Calculated properties

FeCoPd2Pt2 [Amm2] | DFT (r2SCAN) | magnetic moment 1.11 μ_B/atom
CdAlGeAs₃ [Cc, monoclinic] | r²SCAN+rVV10 | computed lowest direct bandgap 0.76 eV
Fe₄W₂O₉ [Cc, monoclinic] | r²SCAN+U | shear modulus G 54 GPa | E-modulus 144 GPa
Bi₆IrO₁₂ [R3̄, rhombohedral] | hybrid DFT (HSE06) | computed lowest direct bandgap 1.23 eV | mass density 10.14 g/cm^3 | E_hull (compound itself excluded from the hull) 88 meV per atom
Mg₃Sb₂As₄ [C2/m, monoclinic] | r²SCAN+rVV10 | enthalpy of formation -0.25 eV/atom
MgMnCo₃Ge [P6₃mc, hexagonal] | r²SCAN+rVV10 | magnetic moment 1.45 μ_B/atom
Ni₈Pt₃Zn [P4/mmm, tetragonal], double counting: fixed, kelvin: 600 | PBEsol+DMFT at 600 K with a fixed double counting | proportion of states on the magnetic ions at the poorer edge of the DMFT band gap, defined as 0 if the gap is absent or set by a broad band 0.00 %
Ni2GaAlS5 [Pmma] | r²SCAN+rVV10 | enthalpy of formation -0.80 eV/atom